Crystal & Case & Theory & Remark & Result \\
\hline
adsorbate-free Mo(110) & C atom (in C6H18N3Ti; bonded to 3 H and N; C-N 1.44 Å) of the adsorbed product of the step Ti(NMe2)4 → Ti(NMe2)3* + NMe2*, surface coverage 0.89 nm⁻² & r2SCAN ΔSCF on r2SCAN+rVV10 geometries & not checked against measurements; the product may have lower forms; the hole is probably overscreened in this small cell & ΔE$_{B}$(C 1s) vs. gas-phase Ti[N(CH3)2]4 (C bonded to 3 H and N) after adding Φ of the adsorbate-free surface to the Fermi-referenced E$_{B}$ -0.57 eV; final-state (screening) part of the C 1s shift (relative to C bonded to 3 H and N in gaseous Ti(NMe2)4, after adding the adsorbate-free surface's work function) -1.82 eV \\
Co(Me-amd) adsorbed on Co/Si-terminated CoSi(100) & Me-amd: N,N'-dimethylacetamidinate & rev-vdW-DF2 & - & C-C bond length of the adsorbed species 1.50 Å \\
gaseous AcOnBu & name: butyl acetate & r2SCAN-D4//ωB97X-D3(BJ) & this method's mean absolute error is over its lab check's limit & IE_v 9.70 eV \\
BeO (wurtzite), Mg content 16.7% of cation sites & σ = 0, single SQS configuration, Be$_{40}$Mg$_{8}$O$_{48}$ & r2SCAN meta-GGA & not checked against measurements & static dielectric constant perpendicular to c at fixed strain 7.26; static relative permittivity ε$_{r}$ along c at constant strain 8.54; high-frequency relative permittivity ε$_{∞}$ perpendicular to c 2.93; electronic contribution-only relative permittivity ε$_{∞}$,33, 3 ∥ c 2.98 \\